Ti3Rh5/germanium(110) interface
functional: r2SCAN
interface energy: 0.49 J/m²

PdSi on Si(111), with segregated Pt
functional: r2SCAN
interface energy: 0.36 J/m²

YIr2/4H-SiC(000-1) interface
functional: r2SCAN
interface energy: 1.27 J/m²

Cu3Se2/zinc telluride (001) interface
functional: r2SCAN
interface energy: -0.07 J/m²